[r²SCAN+rVV10] H-terminated Si(100)-(2×1) (one H per dimer atom), band of the symmetric C-H stretch of CH3 bonded to N (one mode per cell) at the reacting site after the step Si-H* + Hf(NEtMe)4 → Si-NEtMe* + HfH(NEtMe)3, 1.2 nm² surface cell (remark: not checked against measurements; this method's intensities are noisy on Si and Ge, and weak ones by twofold or more; the product may have lower forms): infrared intensity (per cell, field normal to the surface) = 12 km/mol
[DFT-PBEsol] hydroxylated α-Al2O3(0001) surface with 15.3 bridging OH groups per nm², band of the O-H stretch of weakly hydrogen-bonded OH bonded to two Al (the lower in wavenumber of 2 such; one mode per cell) at the reacting site after the step O-H* + SiMe2(NMe2)2 → O-SiMe2(NMe2)* + HNMe2, 1.4 nm² surface cell (remark: not checked against measurements; the product may have lower forms; rough, from few k-points): infrared intensity (per cell, summed over both in-plane directions) = 33 km/mol
[DFT-PBEsol] α-cristobalite SiO2(101) with 4.9 single silanols per nm², band of the bend of OH bonded to Si (mixed with the Si-O stretch of OH bonded to Si; 2 modes per cell) at the reacting site before the step O-HfCl3* + NH3 → O-HfCl2(NH2)* + HCl (earlier: HfCl4 binds at O-H and loses Cl as HCl), 1.6 nm² cell (remark: not checked against measurements): infrared intensity (per cell, field normal to the surface) = 86 km/mol
[r²SCAN+rVV10] NH2/NH-terminated β-Si3N4(0001) (6.0 NH2 nm⁻², 6.0 NH nm⁻²), band of the C-H stretch of CH3 bonded to N (the highest in wavenumber of 4 such; one mode per cell) at the reacting site after the step N-H* + Hf(NEtMe)4 → N-Hf(NEtMe)3* + HNEtMe, 1.5 nm² surface cell (remark: not checked against measurements; the product may have lower forms): infrared intensity (per cell, field normal to the surface) = 2.8 km/mol
[r²SCAN+rVV10] hydrogen-terminated Si0.5Ge0.5(100) (2×1 reconstruction, one hydrogen atom at each end of every dimer), band of the Si-H stretch of SiH bonded to Ge and two Si (mixed with the Si-H stretch of SiH bonded to two Ge and Si; one mode per cell), 1.2 nm² surface cell (remark: not checked against measurements; this method's intensities are noisy on Si and Ge, and weak ones by twofold or more; one random arrangement of the alloy): infrared intensity (per cell, field normal to the surface) = 3.8 km/mol
[DFT-PBEsol] bare Cu(111), band of the S-C stretch of CH2 bonded to C and S (mixed with the skeletal bend at CH2 bonded to C and S; one mode per cell) at the reacting site after the step EtSH → SEt* + H* (EtSH dissociates at a bond to H), 0.9 nm² cell (remark: not checked against measurements; the product may have lower forms): infrared intensity (per cell, field normal to the surface) = 0.3 km/mol